DFT results

When Y3Sb5O12 (I-43m, #217) is calculated with r2SCAN+rVV10, the volumetric mass density is 5.74 g cm⁻³, the energy relative to the most stable decomposition products is -37 meV atom⁻¹ and the cohesive energy per atom is 5.53 eV per atom.

When Na3AsTe3 (R3m) is calculated with r²SCAN, the volumetric mass density is 3.68 g cm⁻³, the energy relative to the most stable decomposition products is 50 meV atom⁻¹ and the cohesive energy per atom is 2.54 eV per atom.

We ran r²SCAN on Al2CaSiP (P3m1, #156) and found that its volumetric mass density is 2.50 g cm⁻³, its cohesive energy per atom is 3.99 eV per atom and its electronic density of states at the Fermi level N(E_F) is 0.254 per eV per atom.

When AlLuLa2 (P4/mmm, #123) is calculated with r²SCAN, the volumetric mass density is 6.85 g cm⁻³, the cohesive energy per atom is 4.12 eV per atom and the electronic density of states at the Fermi level N(E_F) is 0.914 per eV per atom.

We ran DFT-LDA on PdTe3Se2 (P-3m1, #164) and found that its volumetric mass density is 7.42 g cm⁻³ and its electronic density of states at the Fermi level N(E_F) is 0.14 per eV per atom.

We ran r²SCAN on GaCsS2-mC16 (C2/c, #15) and found that its volumetric mass density is 3.51 g cm⁻³, its energy relative to the most stable decomposition products is 12 meV atom⁻¹ and its cohesive energy per atom is 3.61 eV per atom.

When K3Na3Sb2 (P21/m) is calculated with r2SCAN+rVV10, the volumetric mass density is 2.55 g cm⁻³, the energy relative to the most stable decomposition products is 20 meV atom⁻¹ and the cohesive energy per atom is 2.03 eV per atom.

We ran r²SCAN on PdCaN (P4_2/mmc, #131) and found that its volumetric mass density is 5.34 g cm⁻³, its energy relative to the most stable decomposition products is 54 meV atom⁻¹, its cohesive energy per atom is 4.28 eV per atom and its electronic density of states at the Fermi level N(E_F) is 0.41 per eV per atom.

We ran r²SCAN on Al2Zn2Pa (I4/mmm, #139) and found that its volumetric mass density is 7.60 g cm⁻³, its cohesive energy per atom is 3.55 eV per atom and its electronic density of states at the Fermi level N(E_F) is 0.497 per eV per atom.

When tungsten(VI) oxytetrachloride (P4, #75) is calculated with r2SCAN+D4, the volumetric mass density is 3.38 g cm⁻³ and the energy relative to the most stable decomposition products is 23 meV atom⁻¹. Experiment gives WOCl4 (tetragonal, I4) a density of 3.95 g/cm³.

When Tl9SbTe3S3 (P1, #1) is calculated with r2SCAN+rVV10, the volumetric mass density is 8.27 g cm⁻³, the energy relative to the most stable decomposition products is 6 meV atom⁻¹ and the cohesive energy per atom is 2.92 eV per atom.

When KSbSe2 (C2/c) is calculated with r2SCAN+rVV10, the volumetric mass density is 4.12 g cm⁻³, the energy relative to the most stable decomposition products is -15 meV atom⁻¹ and the cohesive energy per atom is 3.09 eV per atom.

When V2Th3N6 (I4/mmm, #139) is calculated with r²SCAN, the volumetric mass density is 10.00 g cm⁻³, the cohesive energy per atom is 6.73 eV per atom and the electronic density of states at the Fermi level N(E_F) is 0.313 per eV per atom.

We ran r2SCAN+rVV10 on ZnAuCa (Pnma, #62) and found that its volumetric mass density is 8.08 g cm⁻³, its energy relative to the most stable decomposition products is -35 meV atom⁻¹, its cohesive energy per atom is 3.21 eV per atom and its electronic density of states at the Fermi level N(E_F) is 0.53 per eV per atom.

We ran r²SCAN on CoLaC2 (Cc, #9) and found that its volumetric mass density is 6.82 g cm⁻³, its energy relative to the most stable decomposition products is -64 meV atom⁻¹, its cohesive energy per atom is 6.28 eV per atom and its electronic density of states at the Fermi level N(E_F) is 0.08 per eV per atom.

We ran r2SCAN+rVV10 on LuZrSb (I4/mmm) and found that its volumetric mass density is 8.93 g cm⁻³, its energy relative to the most stable decomposition products is 11 meV atom⁻¹, its cohesive energy per atom is 5.32 eV per atom and its electronic density of states at the Fermi level N(E_F) is 0.89 per eV per atom.

We ran r2SCAN+rVV10 on VCuNa2S4 (P-42m, #111) and found that its volumetric mass density is 1.96 g cm⁻³ and its cohesive energy per atom is 3.94 eV per atom.

When NbTiNdO6 (P2_12_12_1, #19) is calculated with r²SCAN, the volumetric mass density is 5.71 g cm⁻³ and the energy relative to the most stable decomposition products is 6 meV atom⁻¹.

When PdCs3F5 (P4/mbm, #127) is calculated with r2SCAN+rVV10, the volumetric mass density is 5.01 g cm⁻³, the energy relative to the most stable decomposition products is -13 meV atom⁻¹ and the cohesive energy per atom is 3.78 eV per atom.

When Pd2SrAs2 (P4/mmm, #123) is calculated with r2SCAN+rVV10, the volumetric mass density is 7.52 g cm⁻³, the energy relative to the most stable decomposition products is 20 meV atom⁻¹, the cohesive energy per atom is 4.22 eV per atom and the electronic density of states at the Fermi level N(E_F) is 0.26 per eV per atom.

We ran r²SCAN on MgB8O6 (R-3m, #166) and found that its volumetric mass density is 2.53 g cm⁻³, its energy relative to the most stable decomposition products is 260 meV atom⁻¹ and its cohesive energy per atom is 6.20 eV per atom.

We ran r²SCAN on BaPb(BO3)2 (R-3) and found that its volumetric mass density is 5.59 g cm⁻³, its energy relative to the most stable decomposition products is -9 meV atom⁻¹ and its cohesive energy per atom is 5.75 eV per atom.

When Ta2TiZnBa4O12 (P4/mmm, #123) is calculated with r²SCAN, the volumetric mass density is 7.51 g cm⁻³, the energy relative to the most stable decomposition products is 18 meV atom⁻¹ and the cohesive energy per atom is 6.38 eV per atom.

When KNa2Li2Bi4 (Cm) is calculated with r2SCAN+rVV10, the volumetric mass density is 5.79 g cm⁻³, the energy relative to the most stable decomposition products is 75 meV atom⁻¹, the cohesive energy per atom is 2.24 eV per atom and the electronic density of states at the Fermi level N(E_F) is 0.19 per eV per atom.